Computed values

[rev-vdW-DF2//r2SCAN+rVV10] α-cristobalite SiO2(101) with 4.9 single silanols per nm², reaction O-Ta(NMe2)4* + H2O2 → O-Ta(NMe2)3(OOH)* + HNMe2 (co-reactant's ligand exchange; following O-H* + Ta(NMe2)5 → O-Ta(NMe2)4* + HNMe2; the grafted Ta is bonded to one O of the surface), 1.63 nm² cell (remark: not checked against measurements): pre-reaction adsorption energy (negative = energetically favorable) = -0.73 eV, E(separated products) − E(separated reactants) = -0.45 eV, reaction energy at the best site found, after byproduct desorption and relative to the separated reactants = -0.84 eV, energy change on going from infinitely separated reactants to surface-bound products, before any desorb = -1.65 eV, desorption energy of the gaseous byproduct = 1.20 eV